Simulation summary

With r²SCAN, we obtain for one impact of a neutral 25 eV Ar atom on hydroxylated monoclinic HfO2(-111), with 2.3 terminal OH and 2.3 bridging OH per nm², after 4.6 exchanges per nm² of OH for Cl (incident along the normal, aimed at a point 0.1 Å from the highest Hf atom, on a line that passes 1.97 Å from Cl 1.2 Å above the top and 0.10 Å from Hf 0.3 Å below the top, slab at 0 K, at the moment of the greatest force on the projectile) (remark: not checked against measurements; one trajectory, not a mean) a potential energy (relative to the slab at rest and the projectile far away) of 18.43 eV. With RPBE on r2SCAN geometries, we obtain for one impact of a neutral 25 eV Ar atom on p(2×2) asymmetric-dimer model of clean Si(100) (incident at 30° from the normal, on a line that passes 0.69 Å from Si at the top and 1.27 Å from Si 1.4 Å below the top, slab at 0 K, at the moment of the greatest force on the projectile) (remark: not checked against measurements; one trajectory, not a mean) a potential energy (relative to the slab at rest and the projectile far away) of 9.85 eV.